Computed values

rhombohedral AuPt$_{2}$Fe [R-3m], (11-20) facet, 8.3 Å thick layer
functional: HSE12s
vacuum work function: 4.63 eV

tetragonal Al$_{5}$Ni$_{2}$RhRu$_{2}$ [P4mm], (110) facet, 4.2 Å thick layer
functional: vdW-DF-C09
vacuum work function: 4.73 eV